First-principles data

defect stannite ZnIn2Se4 (I-42m) | r2SCAN+rVV10 | magnetic moment per atom 0.00 μB/atom
CuTiO2(TeO3) (P21/c) | r2SCAN+rVV10 | E<sub>compound</sub> − E<sub>competing</sub> phases 39 meV atom⁻¹
DyMo4Fe8 (I4/mmm), (100) surface | r²SCAN | specific surface energy 2.56 J/m2
KLiHgGe (P2<sub>1</sub>/m) | r²SCAN | magnetic moment per atom 0.00 μB/atom
MgAl3O (P-3m1) | r²SCAN | E<sub>f</sub> -1.06 eV/atom
MnNb11O12 (I4/mmm) | r²SCAN | modulus of rigidity 141 GPa | modulus of elasticity 355 GPa
Tc<sub>2</sub>SBr<sub>2</sub>Cl<sub>4</sub>(100) surface (C2/m) | r2SCAN+rVV10 | specific surface energy 0.14 J/m2
Au<sub>2</sub>Al<sub>3</sub>Si<sub>5</sub> (P2/c) | r²SCAN | E<sub>f</sub> -0.15 eV/atom
Zn3NiS5 (Cmc21) | r2SCAN+rVV10 | theoretical density 4.22 g/cm3 | E<sub>compound</sub> − E<sub>competing</sub> phases 69 meV atom⁻¹ | cohesive energy 3.55 eV/atom
Mn<sub>3</sub>Fe<sub>2</sub>SiC (Fd-3m) | r²SCAN | maximum local magnetic moment 2.72 Bohr magnetons | net magnetization 0.00 T | magnitude of the spin polarization at the Fermi level 0.00 % | magnetic energy difference ΔE = E<sub>other</sub> − E<sub>FM</sub> (lowest-energy other order) -26 meV per magnetic atom
Rb<sub>5</sub>ZnGeBr<sub>3</sub> (P2<sub>1</sub>/m) | r²SCAN | theoretical density 3.30 g/cm3 | E<sub>compound</sub> − E<sub>competing</sub> phases 38 meV atom⁻¹ | cohesive energy 2.54 eV/atom
Ba<sub>4</sub>Fe<sub>6</sub>O<sub>13</sub> (I-43m) | r2SCAN+U | theoretical density 4.07 g/cm3 | E<sub>compound</sub> − E<sub>competing</sub> phases 69 meV atom⁻¹
BaSr7Ti4Tc4O24 (P4/mmm) | HSE | calculated minimum direct band gap 2.60 eV
CoGaB (I4/mmm) | r²SCAN | E<sub>f</sub> 0.04 eV/atom
Cu<sub>3</sub>SiO<sub>5</sub> (P2<sub>1</sub>/m) | r²SCAN | calculated minimum direct band gap 0.75 eV
LaNiB (Pbam) | r²SCAN | magnetic moment per atom 0.00 μB/atom
Ni<sub>3</sub>IrO<sub>5</sub> (P-1) | r2SCAN+U (remark: the magnetic order is undecided) | magnetic moment per atom 0.00 μB/atom
Mn2Zn3Sb4 (P3m1) | r2SCAN+rVV10 | E<sub>f</sub> -0.04 eV/atom
Nb<sub>2</sub>C (niobium hemicarbide) (P-3m1), non-spin-polarized | r²SCAN | theoretical density 7.75 g/cm3 | cohesive energy 7.41 eV/atom | electronic density of states at the Fermi level N(E<sub>F</sub>) 0.274 per eV per atom [experimental value: Nb2C (Mo2C type, P-3m1): density = 7.85 g/cm³ (x-ray); Nb2C (hexagonal, P63/mmc): cohesive energy = 8.1 eV per atom (atomization energy from thermochemical data at 298 K)]
LaFe2SiC (Cmcm) | r²SCAN | volume 15.1 Å³/atom
La<sub>4</sub>Cr<sub>4</sub>O<sub>11</sub> (P2/c) | r2SCAN+U | volume 12.3 Å³/atom
GeSe2 (P-3m1) | r2SCAN+rVV10 | volume 23.0 Å³/atom
Cr<sub>2</sub>C (dichromium carbide) (P-3m1), non-spin-polarized | r²SCAN | E<sub>f</sub> 0.12 eV/atom
MgMo2Se7 (P1) | r2SCAN+rVV10 | volume 24.4 Å³/atom